DFT results

- yttrium copper scandium sulfide (YCuSc4S8) [R3m, #160]: r²SCAN shear modulus of elasticity 27.6 GPa, elastic modulus 73.8 GPa, Poisson's ratio (μ) 0.34, density ρ 3.20 g/cm3, bulk modulus under hydrostatic loading 74.9 GPa, universal elastic anisotropy index 0.31
- strontium ruthenium fluoride (SrRuF6) [C2, #5]: r²SCAN single-crystal elastic constant C11 87.1 GPa, single-crystal elastic constant C12 29.9 GPa, single-crystal elastic constant C13 31.1 GPa, single-crystal elastic constant C22 45.9 GPa, single-crystal elastic constant C23 35.5 GPa, single-crystal elastic constant C33 71.1 GPa
- Nb4NiSi [P4/mcc]: r²SCAN Nb 4d projected DOS at the Fermi level (states/eV per Nb atom) 0.99, Ni 3d projected DOS at the Fermi level (states/eV per Ni atom) 0.53, Si 3p projected DOS at the Fermi level (states/eV per Si atom) 0.065
- Sc5Sn3 intermetallic [I4/mcm, #140]: r²SCAN magnetic moment 0.46 μB per atom
- copper aluminum telluride (Cu2AlTe3) [Cc, #9]: r2SCAN+rVV10 shortest Cu–Te distance 2.53 Å, shortest Al–Te distance 2.61 Å
- Sr3Ca2Bi4 intermetallic [P21/c, #14]: r2SCAN+rVV10 effective electron mass in the b direction 0.32 m_e, electron effective mass at 9° from the c axis 0.73 m_e, effective electron mass at 9° to the a* axis 6.7 m_e
- Ba3SrY8Cu4O20 [Pm]: r²SCAN E_form -2.98 eV atom⁻¹
- sodium palladium telluride (Na2PdTe2) [Cmc21, #36]: r2SCAN+rVV10 hole mass parallel to the c-axis 0.52 m_e, hole eff. mass (b direction) 0.95 m_e, a-axis hole effective mass 2.0 m_e
- Mg3In4Sn2 intermetallic [C2/c, #15]: r²SCAN E_form -0.04 eV atom⁻¹
- PrBr2 [R3m]: r2SCAN+rVV10 electron DOS mass mde 3.9 m_e, electron effective density of states (Nc) at 300 K 1.9e+20 cm^-3, separation between the lowest conduction band and the next one of the same spin 2.03 eV, exchange splitting between the conduction band minima of the two spin channels 0.87 eV, effective mass of a hole (m*h) 0.62 m_e, mh* (DOS) 0.39 m_e
- Mg6In5Sb [P2/m]: r²SCAN main component Vzz of the EFG tensor at Sb -7.39 ×10²¹ V/m², quadrupole asymmetry parameter for antimony 0.82, absolute value of eQV_zz/h at the antimony nucleus 97.1 MHz, highest pure quadrupole resonance frequency of antimony 26.4 MHz
- Ba5Ge2Te2 [Cmce, #64]: r2SCAN+rVV10 c-axis electron effective mass 0.63 m_e, effective electron mass in the b direction 0.71 m_e, electron m* (∥ a) 2.3 m_e
- KCaIBr2 [Cmcm, #63]: r²SCAN bandgap (r2SCAN, SOC not included) 4.25 eV
- HfNi9Al2 intermetallic [P4/mmm, #123]: r²SCAN d(log moment)/d(log volume) 1.20, bulk modulus under hydrostatic loading 201 GPa
- Hf3Zr2Co2 [C2/m]: r²SCAN magnetic moment 0.22 μB per atom
- copper cobalt oxide (Cu3Co9O16) [C222, #21]: r2SCAN+U shortest Co–O distance 1.89 Å, shortest Cu–O distance 1.94 Å
- silver magnesium gallium fluoride (AgMgGaF6) [P-31c, #163]: r²SCAN 4d orbital population per Ag atom (occupied states) 10, centroid of the occupied Ag 4d PDOS (E_VBM = 0) -0.55 eV, 4s orbital population per Ga atom (occupied states) 0.4, centroid of the occupied Ga 4s PDOS (E_VBM = 0) -7.49 eV, 4p orbital population per Ga atom (occupied states) 0.5, centroid of the occupied Ga 4p PDOS (E_VBM = 0) -5.65 eV
- LiPa2Pt3 intermetallic [C2/m, #12]: r²SCAN Pa 6d projected DOS at the Fermi level (states/eV per Pa atom) 0.61, Pa 5f projected DOS at the Fermi level (states/eV per Pa atom) 1.62, Pt 5d projected DOS at the Fermi level (states/eV per Pt atom) 0.089
- potassium lithium copper iodide (KLi2CuI4) [I-42m, #121]: r2SCAN+rVV10 absolute value of eQV_zz/h at the lithium nucleus 0.133 MHz, highest pure quadrupole resonance frequency of lithium 0.067 MHz, main component Vzz of the EFG tensor at Cu 0.48 ×10²¹ V/m², quadrupole asymmetry parameter for copper 0.00, absolute value of eQV_zz/h at the copper nucleus 2.57 MHz, highest pure quadrupole resonance frequency of copper 1.29 MHz
- Fe3Co2Rh intermetallic [P4/mmm, #123]: r²SCAN d(log moment)/d(log volume) 0.36, bulk modulus under hydrostatic loading 203 GPa
- KPtPS4 [I4/mcm, #140]: r2SCAN+rVV10 centroid of the occupied S 3p PDOS (E_VBM = 0) -3.37 eV
- manganese titanium telluride (MnTi5Te10) [P-1, #2]: r2SCAN+rVV10 average volume per atom 26.3 Å³/atom
- scandium copper aluminum silicide (Sc3CuAl3Si2) [P-62m, #189]: r²SCAN R at λ = 450 nm 53 %, R at λ = 550 nm 55 %, R at λ = 633 nm 55 %, R at λ = 650 nm 54 %
- iron titanium oxide (Fe3TiO6) [P1, #1]: r2SCAN+U average Bader charge of Fe 1.78 e, average Bader charge of Ti 2.37 e, average Bader charge of O -1.28 e